## YAuO2 (space group R-3m)
derived from r²SCAN, and from the RPA on the lowest face (on RPBE's orbitals, with r²SCAN's relaxation) results
RPA Griffith toughness: 0.369 MPa √m

## Mg2TeS (space group I-42d), (101) face
r²SCAN+rVV10 results
γ_surf: 0.70 J/m^2

## Mg3ZnS4 (space group P3m1), (11-20) face
r2SCAN meta-GGA results
E_vac − E_VBM: 6.45 eV

## La2Ni2Cd (space group P4/mbm)
r²SCAN+rVV10 results
density: 7.68 g/cm³
signed distance to the hull of all other phases (positive above): 10 meV atom⁻¹
E_coh: 4.24 eV/atom
total density of states (TDOS) at E_F: 0.65 per eV per atom

## Cu2HgSnTe2Se2 (space group C2), (100) face
r²SCAN+rVV10 results
E_vac − E_VBM: 4.89 eV

## Y5Ge3 (space group P63/mcm), (10-11) surface
r²SCAN+rVV10 results
γ_surf: 1.51 J/m^2

## Zr6NiGa2 (space group P-62m)
r²SCAN+rVV10 results
V/N: 19.8 Å³ per atom

## CaHf3N4 (space group Cmmm)
r2SCAN meta-GGA results
B_0: 235 GPa